formula & symmetry & case & functional & remark & result \\
\hline
Y4RuIr & C2/c, no. 15 & Au_Ir defect, 1 out of 4 & MS0 & doubtful: it includes the strain energy of another functional's geometry & ΔE_sub -0.19 eV \\
SrPd2Ga5 & Immm, no. 71 & Ba_Sr defect, 1 out of 4 & HSE06 & doubtful: it includes the strain energy of another functional's geometry & ΔE_sub -0.05 eV \\
silicon diselenide & P2_1/c, no. 14 & Ru_Si defect (site 2 of 2), 1 out of 8 & HSE06 & - & computed energy separation between the highest filled and lowest empty states 0.923 eV \\
Ba2LaRuO6 & R-3, no. 148 & Y_Ba defect, 1 out of 6 & PBE0 & not the ground state; doubtful & computed max. energy gap near EF 1.071 eV \\